MgTa5O12 [C2] was studied in r2SCAN+D3(BJ)-ATM (remark: doubtful: it includes the strain energy of another functional's geometry), where its formation energy equals -2.81 eV per atom.

Within DFT-PBEsol, Tl2Cu2ZrSe4 [C2/m] is found to have a formation energy of -0.66 eV per atom.

WFeCo4Al2 [R-3m] was studied in LAK (remark: doubtful: it includes the strain energy of another functional's geometry), where its formation energy equals -0.25 eV per atom.

MgZrPd [P-62m] was studied in SevenNet-l3i5 (machine-learned potential), where its formation energy equals -0.51 eV per atom.

CaNi3SiGe3O12 [R-3] was studied in DFT-PBEsol (remark: doubtful: the cell isn't fully relaxed), where its formation energy equals -1.65 eV per atom.

Within DFT (r2SCAN), Cu4CdAl [C2/m] is found to have a formation energy of -0.06 eV per atom.

Within GAM, Zr6NiSn2 [P-62m] is found to have a formation energy of -0.43 eV per atom.

Within r2SCAN+D3(BJ), CdAl2SnO6 [P-3m1] is found to have a formation energy of -2.30 eV per atom.

FeCoCd [P63/mmc] was studied in DFT (r2SCAN), where its formation energy equals 0.43 eV per atom.

Within DFT (r2SCAN), LaPdIn [P-6m2] is found to have a formation energy of -0.78 eV per atom.

SnReTe4 [P2/m] was studied in r2SCAN+rVV10, where its formation energy equals 0.00 eV per atom.

B2PSb [I-42d] was studied in DFT-PBEsol, where its formation energy equals 0.02 eV per atom.

Within DFT (r2SCAN), TiPdAu [I4mm] is found to have a formation energy of -0.64 eV per atom.

Cu2HgGeS2Se2 [Fmm2] was studied in SevenNet-0 (machine-learned potential), where its formation energy equals -0.27 eV per atom.

Na2TcF6 [P-3m1] was studied in vdW-DF3-opt2 (remark: doubtful: it includes the strain energy of another functional's geometry), where its formation energy equals -2.37 eV per atom.

Within DFT-PBEsol, CoAg7 [Fm-3m] (remark: not the ground state) is found to have a formation energy of 0.20 eV per atom.

Within DFT-PBEsol, MgCdZnSnS4 [I-4] is found to have a formation energy of -0.72 eV per atom.

Au2Bi3 [P63/mmc] was studied in hybrid DFT (HSE06), where its formation energy equals -0.01 eV per atom.

Within DFT (LDA), In7Te [Fm-3m] (remark: doubtful: it includes the strain energy of another functional's geometry) is found to have a formation energy of 0.00 eV per atom.

NbOBr2I [C2] was studied in rev-vdW-DF2, where its formation energy equals -1.58 eV per atom.

Within MACE-MPA-0 (machine-learned potential), AgPt3Cu2Al3 [Pmm2] is found to have a formation energy of -0.02 eV per atom.

YRu2GaC [Cmcm] was studied in DFT (r2SCAN) (remark: doubtful: it includes the strain energy of another functional's geometry), where its formation energy equals -0.50 eV per atom.

C6H6S6 [P21/c] was studied in PBEsol+D3(BJ) (remark: doubtful: it includes the strain energy of another functional's geometry), where its formation energy equals 0.05 eV per atom.

CuAlSSe [P1] (P1 ordering, 58% unlike pairs) was studied in mBEEF (remark: doubtful: it includes the strain energy of another functional's geometry), where its formation energy equals -0.81 eV per atom.

La6C2InSb [Fm-3m] was studied in mBEEF, where its formation energy equals -0.60 eV per atom.

barium indium oxide [P21/c] was studied in DFT (r2SCAN), where its formation energy equals -2.17 eV per atom.

Within DFT-PBEsol, CuAuNiSn2 [P3m1] is found to have a formation energy of -0.18 eV per atom.

Within LAK, GeSSe [P63mc] (remark: doubtful: it includes the strain energy of another functional's geometry) is found to have a formation energy of -0.11 eV per atom.

Within RPA@r2SCAN, PbPtO4 [P2/m] (remark: doubtful: it includes the strain energy of another functional's geometry) is found to have a formation energy of -0.69 eV per atom.

Within r2SCAN-L, Rh8Ni [I4/mmm] (remark: doubtful: it includes the strain energy of another functional's geometry) is found to have a formation energy of 0.05 eV per atom.

LiCrSe2 [P-3m1] was studied in DFT-PBEsol, where its formation energy equals -0.82 eV per atom.

Within TM, Pt5SSe4Te5 [P3m1] (remark: doubtful: it includes the strain energy of another functional's geometry) is found to have a formation energy of -0.34 eV per atom.